Task: estimate the DFT (PBEsol) result for B2 AlRu (remark: without LO-TO splitting).
Answer: highest Γ-point phonon frequency 323 cm-1

Q: What does SevenNet-0 (machine-learned potential) give for delafossite CuAlO2 (R-3m)?
A: The enthalpy of formation is -2.11 eV per atom.

Task: estimate the DFT (PBE) result for magnesium cadmium zinc sulfide (MgCdZnS₃) (P3m1).
Answer: theoretical minimum direct band gap 1.345 eV

Q: What does HSE06@PBE give for strontium zinc nitride (Sr₂ZnN₂) (I4/mmm) (+2% (100) biaxial strain)?
A: The theoretical band-gap energy is 1.57 eV.